According to HSE06, Sn3Si5 [No. 25] has a theoretical widest gap in the density of states around EF of 0.394 eV and a theoretical highest occupied to lowest unoccupied eigenvalue gap of 0.394 eV.
At the HSE06 level, neutral interstitial O (O_i) in hexagonal perovskite Ba3LaRu2O9 (30-atom supercell) shows a theoretical widest gap in the density of states around EF of 1.052 eV, a theoretical highest occupied to lowest unoccupied eigenvalue gap of 1.052 eV, a net μ_spin per cell of 8 μB and a largest on-site spin moment of 1.591 μB.